Calculated properties

Task: estimate the Boltzmann equation in the hybrid HSE06, with Si's mass set to 75 result for Y2SiTe (space group R-3m) (temperature: 300, mass of: Si, mass: 75.0).
Answer: HSE06-BTE average phonon linewidth normalized by frequency at room temperature with mass substitution on one element 0.50 %, κC/(κP + κC) at room temperature (phonon BTE, HSE06, mass substitution on one element) 0.64 %, four-phonon scattering fraction for heat-carrying phonons at room temperature (BTE, HSE06, one element's mass changed) 11.3 % and Λ50% of κL accumulation (300 K, BTE, HSE06, one element's mass changed) 31.6 nm

Q: What does Boltzmann equation in the hybrid HSE06, with S's mass set to 89 give for Y₂NS (space group R3̄m) (temperature: 300, mass of: S, mass: 89.0)?
A: The HSE06-BTE average phonon linewidth normalized by frequency at room temperature with mass substitution on one element is 0.90 %, the κC/(κP + κC) at room temperature (phonon BTE, HSE06, mass substitution on one element) is 0.65 %, the four-phonon scattering fraction for heat-carrying phonons at room temperature (BTE, HSE06, one element's mass changed) is 8.5 % and the Λ50% of κL accumulation (300 K, BTE, HSE06, one element's mass changed) is 39.4 nm.

Task: estimate the Boltzmann equation in the hybrid HSE06, with O's mass set to 51 result for VO (vanadium(II) oxide) (space group Pmmn) (temperature: 300, mass of: O, mass: 51.0).
Answer: HSE06-BTE average phonon linewidth normalized by frequency at room temperature with mass substitution on one element 0.39 %, κC/(κP + κC) at room temperature (phonon BTE, HSE06, mass substitution on one element) 0.28 %, four-phonon scattering fraction for heat-carrying phonons at room temperature (BTE, HSE06, one element's mass changed) 14.7 % and Λ50% of κL accumulation (300 K, BTE, HSE06, one element's mass changed) 36.0 nm

Q: What does Boltzmann equation in the hybrid HSE06, with Ba's mass set to 40 give for double perovskite barium nickel tungstate (temperature: 300, mass of: Ba, mass: 40.0)?
A: The HSE06-BTE average phonon linewidth normalized by frequency at room temperature with mass substitution on one element is 1.34 %, the κC/(κP + κC) at room temperature (phonon BTE, HSE06, mass substitution on one element) is 5.48 %, the four-phonon scattering fraction for heat-carrying phonons at room temperature (BTE, HSE06, one element's mass changed) is 9.1 % and the Λ50% of κL accumulation (300 K, BTE, HSE06, one element's mass changed) is 20.7 nm.

Q: What does Boltzmann equation in the hybrid HSE06, with Fe's mass set to 300 give for MgFeCrO₄ (space group Imma) (temperature: 300, mass of: Fe, mass: 300.0)?
A: The HSE06-BTE average phonon linewidth normalized by frequency at room temperature with mass substitution on one element is 1.15 %, the κC/(κP + κC) at room temperature (phonon BTE, HSE06, mass substitution on one element) is 1.63 %, the four-phonon scattering fraction for heat-carrying phonons at room temperature (BTE, HSE06, one element's mass changed) is 5.2 % and the Λ50% of κL accumulation (300 K, BTE, HSE06, one element's mass changed) is 255.5 nm.

Task: estimate the Boltzmann equation in the hybrid HSE06, with Fe's mass set to 88.9 result for ferropseudobrookite (ferrous dititanate) (temperature: 300, mass of: Fe, mass: 88.9).
Answer: HSE06-BTE average phonon linewidth normalized by frequency at room temperature with mass substitution on one element 3.52 %, κC/(κP + κC) at room temperature (phonon BTE, HSE06, mass substitution on one element) 9.95 %, four-phonon scattering fraction for heat-carrying phonons at room temperature (BTE, HSE06, one element's mass changed) 8.3 % and Λ50% of κL accumulation (300 K, BTE, HSE06, one element's mass changed) 49.2 nm

Q: What does Boltzmann equation in the hybrid HSE06, with P's mass set to 57 give for Sc₂GaP (space group Cmcm) (temperature: 300, mass of: P, mass: 57.0)?
A: The HSE06-BTE average phonon linewidth normalized by frequency at room temperature with mass substitution on one element is 0.70 %, the κC/(κP + κC) at room temperature (phonon BTE, HSE06, mass substitution on one element) is 1.00 %, the four-phonon scattering fraction for heat-carrying phonons at room temperature (BTE, HSE06, one element's mass changed) is 11.0 % and the Λ50% of κL accumulation (300 K, BTE, HSE06, one element's mass changed) is 25.9 nm.

Task: estimate the Boltzmann equation in the hybrid HSE06, with Hf's mass set to 50.9 result for HfV2O6 (space group Pbcn) (temperature: 300, mass of: Hf, mass: 50.9).
Answer: HSE06-BTE average phonon linewidth normalized by frequency at room temperature with mass substitution on one element 2.04 %, κC/(κP + κC) at room temperature (phonon BTE, HSE06, mass substitution on one element) 20.76 %, four-phonon scattering fraction for heat-carrying phonons at room temperature (BTE, HSE06, one element's mass changed) 4.7 % and Λ50% of κL accumulation (300 K, BTE, HSE06, one element's mass changed) 10.4 nm